{"formula": "gas-phase dissociative electron attachment e⁻ + Hdmpd → CH3C(CH)CH3⁻ + CH3CCH2", "case": "parent molecule: 2,4-dimethyl-1,3-pentadiene", "xc": "CCSD(T)//ωB97X-D3(BJ)", "remark": "not checked against measurements", "thermochemical threshold energy at 0 K [eV]": 3.98}
{"formula": "*AlH3Cl → *AlH2Cl + *H on the Al/Rh-terminated RhAl(110) facet", "xc": "r2SCAN+rVV10//rev-vdW-DF2", "remark": "the same calculation in rev-vdW-DF2 missed its lab check", "activation barrier from the adsorbed reactant [eV]": 0.06}